Simulation summary

Compound  Method  Remark  Formation energy relative to HF(g), PH3(g) and H2(g) [eV]
adsorbed PF2 on the Si-terminated (011) surface of MnP-type RhSi (axis convention b < a < c)  RPBE//rev-vdW-DF2  the same calculation in rev-vdW-DF2 missed its lab check  -1.02